When Cu2Sb3 (No. 167) is calculated with HSE, the N(E) within ~0.2 eV of EF is 0.305 states/eV per atom.